Calculations on substitutional indium on the zirconium site in monoclinic ZrO₂ (net spin moment: 1 μB for charge 0, 0 μB for charge -1) with HSE06 hybrid DFT (remark: the same atoms are lower as another defect; from an extrapolated curve; such barriers missed their lab check, and real ones can be far lower) yield a nonradiative electron capture barrier in the Marcus approximation, charge state 0 before capture of 2.08 eV.

Calculations on an O atom (bonded to 4 In; 3.91 Å from the defect) at interstitial H (charge -1; as H on metal; nearest metals In at 2.0 Å, In at 2.0 Å, In at 2.3 Å, Zn at 3.0 Å and Zn at 3.0 Å) in amorphous In-Ga-Zn-O (In:Ga:Zn = 4:2:3) with r2SCAN meta-GGA (remark: such values missed their lab check; a learned potential made the glass; usually not the lowest form at this charge; includes a lasting rearrangement of the glass) yield a nuclear quadrupole coupling constant C_Q of ¹⁷O of 2.26 MHz and a quadrupolar asymmetry parameter η_Q of 0.36.

With DD-RSH-CAM, we obtain for a tantalum interstitial in Ge (remark: an unsure finite-size correction; a lower state may be missing; spin-orbit coupling matters here, and is left out; less sure for a partly filled d or f shell; this method missed its lab check) an E(+/0) - E_VBM of 0.51 eV and an E_CBM - E(+/0) of 0.20 eV.

Calculations on the reaction TiHCl(g) + e⁻ → TiH⁺(g) + Cl⁻(g) + e⁻ with CCSD(T)//ωB97X-D3(BJ) (remark: not checked against measurements) yield a thermochemical threshold at 0 K of 8.05 eV.

With rev-vdW-DF2, we obtain for acac ligand loss from Al(N(CH₃)₂)2(acac)* to give Al(N(CH₃)₂)2* and acac* on the Al/Ni termination of NiAl(110) (acac: acetylacetonate) (remark: this method puts whole depositions too far uphill) a ΔE_rxn (species adsorbed separately) of 0.59 eV.

Calculations on the gas-phase dissociation Ga(EtCp) → Ga + EtCp with PBE0-D3(BJ)//ωB97X-D3(BJ) (remark: not checked against measurements) yield a bond dissociation energy (BDE) at 0 K of 3.49 eV.

Calculations on a regular Ga-O bond near the interface of amorphous HfO2 on amorphous InGaZnO4 (1.4 Å into the amorphous InGaZnO4 from interface 1, total charge 0, reaction: among the atoms of Ga-O + HF, a step that breaks Ga-O, In-O, In-O, In-O, In-F, In-O, In-O, Zn-O, Zn-O, O-Hf, O-Hf and Hf-O and forms Ga-F, Ga-O, Ga-O, Ga-O, In-O, In-O, In-O, In-O, Zn-O, O-Hf, Hf-O, Hf-O and Hf-H) with HISS (remark: one path at one site in one model; a more direct path may be much lower; may include a change elsewhere in the stack; not checked against measurements) yield a transition-state energy relative to the isolated neutral site and gas-phase HF of 0.28 eV.

Calculations on gaseous Sb(SiMe3)2 (name: bis(trimethylsilyl)antimony) with r2SCAN-D4//ωB97X-D3(BJ) (remark: not checked against measurements; a ground state's spin is unsure) yield an adiabatic ionisation energy of 7.15 eV.